| compound | space group | case | functional | remark | result | measured |
|---|---|---|---|---|---|---|
| Au3Sb2Sn | I4/mmm, #139 | Bi substituting for Sn (Bi_Sn), 1 in every 5 substituted | r²SCAN | - | lattice parameter a 4.029 angstrom; unit-cell edge length c 17.25 angstrom; average of the 6 shortest interatomic distances from the doping site 2.942 angstrom; per-atom volume change ΔV/V0 0.510 % | - |
| LaNiO4Sr(100) surface | I4mm, #107 | film thickness 9.5 Å | r²SCAN | - | net magnetic moment μ 0.2 μB per atom | - |
| BiCl6MgRb | P312, #149 | neutral Cl self-interstitial (Cl_i), supercell size: 27 atoms | DFT-LDA | - | total magnetic moment per cell 1 μB; maximum local spin moment 0.204 μB | - |
| AgAl4Cu3Ti4 | Amm2, #38 | - | SCAN+rVV10 | - | near-Fermi-level density of states (DOS, window half-width ≈ 0.4 eV) 0.531 states/eV per atom; spin polarization near the Fermi level 0.21 %; maximum local spin moment 1.072 μB | - |
| BiPPd4 | Cm, #8 | - | DFT-LDA | - | near-Fermi-level density of states (DOS, window half-width ≈ 0.4 eV) 0.389 states/eV per atom | - |
| Ca4IrO6 | R-3c, #167 | Sr substituting for Ca (Sr_Ca) (8-fold site), 1 in every 16 substituted | PET-OMat-S+D3(BJ) (machine-learned potential) | - | substitution energy E_sub 0.2 eV | - |
| Ba3IrO6 | - | thin film exposing the (010) face, thickness ≈ 12 Å, indices referred to the ordered cell | HSE | not the ground state; doubtful | conduction band minimum below the vacuum level 3.4 eV | - |
| HfCoSi2 | Cmcm | - | GGA-PBEsol | without LO-TO splitting | highest optical phonon frequency at Γ 523 1/cm | - |
| cadmium silicon diphosphide | I-42d, #122 | Cr substituting for Cd (Cr_Cd), 1 in every 10 substituted | r2SCAN+rVV10 | - | total magnetic moment per cell 4 μB; maximum local spin moment 3.423 μB | - |
| Mg2Pd(100) surface | I4/mcm, #140 | film thickness 12.6 Å | r2SCAN+SOC | - | electron work function 3.4 eV | - |
| CoPb3Zr5 | P63/mcm, #193 | Ni substituting for Co (Ni_Co), 1 in every 4 substituted | r²SCAN | - | near-Fermi-level density of states (DOS, window half-width ≈ 0.4 eV) 0.842 states/eV per atom | - |
| Al2As3Ga6Sb5 | Pm, #6 | neutral Ga vacancy defect (Vac_Ga) (site 2 of 6), supercell size: 32 atoms | GGA-PBEsol | - | average nearest-neighbor outward relaxation at the defect site -0.358 angstrom; largest atomic shift in the host crystal 0.433 angstrom | - |
| DyNi2Si2 | I4/mmm, #139 | - | PET-OMat-S (machine-learned potential) | - | E_f -0.9 eV per atom | - |
| Ga2SeSi(110) surface | I-42d, #122 | film thickness 4.0 Å | r²SCAN | - | conduction band minimum below the vacuum level 3.9 eV | - |
| Ba2ZnIn3Ga4 | P-4m2 | neutral Ga vacancy (site 3 of 3), 30-atom cell | HSE | - | near-Fermi-level density of states (DOS, window half-width ≈ 0.4 eV) 0.309 states/eV per atom | - |
| GeHfTi(10-10) surface | P-62m, #189 | film thickness 18.2 Å | HSE | - | calculated band-gap energy 0.0 eV | - |
| Cd4S5Zn | R3m, #160 | - | r²SCAN | - | reciprocal of the direction-averaged inverse hole effective mass 0.389 m0 | - |
| CaGa6Pd4 | P-6m2, #187 | - | r²SCAN | - | lattice parameter a 7.392 angstrom; unit-cell edge length c 3.952 angstrom; density 7.851 g/cm^3; mean nearest-neighbour (NN) spacing 2.616 angstrom; mean separation ⟨d⟩ between palladium and its 8 closest neighbors 2.648 angstrom | - |
| CoMo5Ta6 | Immm, #71 | - | optB88-vdW | - | near-Fermi-level density of states (DOS, window half-width ≈ 0.4 eV) 0.652 states/eV per atom | - |
| S10Ti2Zr3 | P-1, #2 | P substituting for S (P_S) (site 3 of 5), 1 in every 20 substituted | HSE06+D3(BJ) | doubtful: it includes the strain energy of another functional's geometry | substitution energy E_sub 3.1 eV | - |
| rock-salt zinc monoxide | Fm-3m, #225 | Ca substituting for Zn (Ca_Zn), 6.25% Ca-doped | HSE | - | calculated widest band gap in the vicinity of the Fermi level 2.756 eV; calculated energy gap between occupied and unoccupied states 2.756 eV | undoped ZnO (P63mc): band gap 3.2 eV (bulk) |
| powellite (calcium molybdenum oxide) | - | (001) slab, film thickness 11.3 Å | HSE | - | conduction band minimum below the vacuum level 3.7 eV | - |
| LaCo2 | Fd-3m | - | HSE | - | near-Fermi-level density of states (DOS, window half-width ≈ 0.4 eV) 0.482 states/eV per atom; spin polarization near the Fermi level -26.24 %; maximum local spin moment 1.241 μB | - |
| Pb6CdTe7 | I4/mmm | In substituting for Pb (site 2 of 3), 1 in 12 | DFT-LDA | doubtful: it includes the strain energy of another functional's geometry | substitution energy E_sub 0.2 eV | - |